Computed values

RPBE run on La2CoTiO6 (P4/mmm) (remark: doubtful: it includes the strain energy of another functional's geometry) finished: formation energy = -2.63 eV per atom
PBE+U run on Cs3MnCu2F9 (P4/mmm) finished: formation energy = -2.52 eV per atom